According to PBEsol, ZrMn2Co2Cu (Imm2) (remark: not the ground state) has an average volume per atom of 12.4 A^3/atom. At the r2SCAN+D3(BJ) level, ordered Zr0.5Ti0.5Se3 (Pm) shows a formation energy from the elements of -1.10 eV per atom.